Calculated properties

Compound; Symmetry; Case; Theory; Remark; Result; expt.
CuInSTe; Cc, #9; antimony substituting for tellurium (Sb_Te), sublattice concentration 1/8; SCAN+rVV10; doubtful: it includes the strain energy of another functional's geometry; substitution energy 0.95 eV; -
In2GaSb3; C2/m, #12; tin substituting for gallium (Sn_Ga), sublattice concentration 1/4; DFT (PBEsol); doubtful; substitution energy -0.05 eV; -
V2ZnN; P63/mmc, #194; -; AM05; doubtful: it includes the strain energy of another functional's geometry; ΔH_f -0.84 eV per atom; -
CuAlTe2; I-42d; Ni substituting for Cu, 1 in 8; r2SCAN+rVV10; doubtful: the run may have ended in a false, metastable or unconverged electronic or spin state; maximum spin magnetic moment on a single atom 0.722 Bohr magnetons; -
LaPdGaAl; R3m, #160; thallium substituting for gallium (Tl_Ga), sublattice concentration 1/8; PET-OMAD-S (machine-learned potential); -; substitution energy 0.72 eV; -
MnFe2F8; I-42m; (110) surface, 10.0 Å film; hybrid DFT (HSE06); not the ground state; IP 8.74 eV; -
BaGa2B2O7; Cmcm, #63; neutral gallium vacancy defect (Vac_Ga), 24-atom simulation cell, with respect to the elemental phases; BLYP; doubtful: it includes the strain energy of another functional's geometry; defect formation energy 8.97 eV; -
Ba2H2O2ClI; P3m1, #156; selenium substituting for chlorine (Se_Cl), sublattice concentration 1/4; DFT (r2SCAN); -; substitution energy 3.47 eV; -
CuInAl4O8; F-43m, #216; neutral copper on the indium site (Cu_In), 56-atom supercell; DFT (PBEsol); -; "total magnetization of the cell 2 Bohr magnetons; maximum spin magnetic moment on a single atom 0.377 Bohr magnetons"; -
zircon-type ZrSiO4; -; -; HISS; -; "calculated maximum gap around the Fermi energy 7.511 eV; calculated E_LUMO − E_HOMO 7.511 eV"; band gap 6.5 eV (body-centred tetragonal, approximate experimental value)
Ti4AuAsN2; P-6m2; Ge substituting for As, 1 in 4; DFT (PBEsol); -; substitution energy 0.52 eV; -
Ga2PbBr6; R3, #146; neutral lead on the gallium site (Pb_Ga) (site 1 of 2), 36-atom supercell; DD-PBE0; -; "calculated maximum gap around the Fermi energy 2.380 eV; calculated E_LUMO − E_HOMO 2.380 eV; total magnetization of the cell 1 Bohr magnetons; maximum spin magnetic moment on a single atom 0.376 Bohr magnetons"; -